Calculated properties

Calculations on ordered CaTe$_{0.2}$Se$_{0.8}$ in Immm (under 1 GPa) with BLYP yield a volume of 28.3 Å³ per atom.